## ordered Hf0.5Zr0.5O2 [No. 7], substitutional Mg on the Hf site adjacent to substitutional W on the Hf site, polar orthorhombic phase, Hf and Zr in alternate (001) planes, charge -2, spin 1, about C1 symmetry, nucleus: O with 1 W at 2.02 Å and 2 Zr at 2.06 to 2.16 Å, 2.02 Å from the atom with the most spin
DFT-HSE06 results
¹⁷O Fermi contact term: 1.03 MHz
¹⁷O dipolar hyperfine coupling T (A∥ = a_iso + 2T): 2.85 MHz
electric quadrupole interaction constant eQV_zz/h of O-17: -2.60 MHz
η: 0.22
site spin magnetisation (Voronoi-cell integration): 0.066 electrons
p contribution to the site's PAW-sphere spin magnetisation: 0.019 electrons

## monoclinic zirconium oxide [No. 14], substitutional Ga on the Zr site adjacent to substitutional Hf on the Zr site, charge 0, spin 1/2, about C1 symmetry, nucleus: O with 3 Zr at 2.05 to 2.21 Å, 2.72 Å from the atom with the most spin
r2SCAN on HSE06 geometries results
remark: a lower, rearranged state exists; in a test radical the isotropic part was over 25% off the all-electron value
¹⁷O Fermi contact term: -13.7 MHz
¹⁷O dipolar hyperfine coupling T (A∥ = a_iso + 2T): -11.2 MHz

## monoclinic HfO2 [P21/c], Ba on Hf's site next to Ba on Hf's site, charge -1, spin 1/2, about C1 symmetry, nucleus: O with 1 O at 2.01 Å, 2 Hf at 2.01 to 2.32 Å and 2 Ba at 2.45 to 2.57 Å, part of the defect and with the most spin
PBEsol on HSE06 geometries results
remark: this charge is never the stable one
¹⁷O Fermi contact term: -49.4 MHz
¹⁷O dipolar hyperfine coupling T (A∥ = a_iso + 2T): -77.0 MHz
electric quadrupole interaction constant eQV_zz/h of O-17: -7.02 MHz
site spin magnetisation (Voronoi-cell integration): 0.485 electrons

## α-quartz silicon dioxide, substitutional Ge on the Si site adjacent to substitutional S on the O site, charge +1, spin 1/2, about C1 symmetry, nucleus: O with 2 Si at 1.62 Å, 2.88 Å from the atom with the most spin
DD-PBE0 on HSE06 geometries results
¹⁷O Fermi contact term: -11.7 MHz
¹⁷O dipolar hyperfine coupling T (A∥ = a_iso + 2T): -3.70 MHz
electric quadrupole interaction constant eQV_zz/h of O-17: -5.36 MHz
site spin magnetisation (Voronoi-cell integration): 0.022 electrons